RuCd₂ in P4/mmm by DFT (r2SCAN) (remark: doubtful: the cells may be in different spin or electronic states, so their differences needn't come from the stated change) -> near-Fermi-level density of states (DOS, window half-width ≈ 0.2 eV) 0.549 states/eV per atom, mean magnitude of the group velocity on the Fermi surface 5.323 10⁵ m/s
PoAlGaSe₄ in I4̄ by BLYP -> conduction-band effective mass 0.29 m₀
SrSnN in P4/nmm by PET-OMAD-S (machine-learned potential) -> Voigt–Reuss–Hill shear modulus 42.32 GPa, Hill-averaged Young's modulus 104.4 GPa, elastic constant C11 100.8 GPa, elastic constant C12 40.08 GPa, elastic constant C13 33.37 GPa, elastic constant C33 187.6 GPa
InGaPAs in P3m1, under biaxial strain of +0.8% in the (101̄0) plane by DFT (r2SCAN) -> cell parameter along the c axis 20.39 Å, ρ 4.915 g/cm3, ⟨dNN⟩ 2.479 Å, shortest center-to-vertex distance in the P coordination polyhedron 2.382 Å, longest P bond length in the first coordination shell 2.581 Å, lattice strain Δd/d0 of the (101̄0) planes -0.499 %
HfTiWN₃ in I4mm by DFT (r2SCAN) -> ρ 11.83 g/cm3, ⟨dNN⟩ 2.120 Å, a 3.081 Å, cell parameter along the c axis 13.37 Å, mean distance d_avg of the 6 nearest atoms from the W site 2.211 Å
ScAgPdIn in F4̄3m by MACE-MPA-0 (machine-learned potential) -> volume 19 Å³/atom
HfTi₃CN₂ in Imm2 by DFT (r2SCAN) -> intrinsic resistivity at 300 K 53 μΩ·cm
Ti₂AgPtGa₂ in P6̄m2 by DFT (r2SCAN) -> volume 16 Å³/atom